First-principles data

Crystal, Case, Method, Remark, Reactive adsorption energy from the gas (negative if exothermic) [eV]
SiMeCl3 adsorbed on bare monoclinic HfO2(-111), "coverage 0.76 per nm², reacted: split into SiCH3Cl2 (on Hf and O) and Cl (on Hf), 1 Si-Cl bond opened", ωB97M-V//r2SCAN+rVV10, not checked against measurements; other products may be lower, -3.19
XeF2 adsorbed on bare rutile-phase TiO2(110), "coverage 0.87 per nm², reacted: split into Xe (on Ti) and 2 × F (on Ti), 2 Xe-F bonds opened", HSE06-D3//r2SCAN+rVV10, not checked against measurements; depends on the slab's thickness; other products may be lower, -0.46
SiH2Cl2 adsorbed on bare Nb(110), "coverage 0.81 per nm², reacted: split into SiH (on Nb), H (on Nb) and 2 × Cl (on Nb), 1 Si-H and 2 Si-Cl bonds opened", rev-vdW-DF2, the same calculation in r2SCAN+rVV10 missed its lab check; other products may be lower, -5.46
"HBr adsorbed on fluorinated monoclinic ZrO2(001), with 7.5 bridging F per nm²", "coverage 0.93 per nm², reacted: split into Br (on Zr) and H (on O), 1 Br-H bond opened", ωB97M-V//r2SCAN+rVV10, not checked against measurements; other products may be lower, -1.38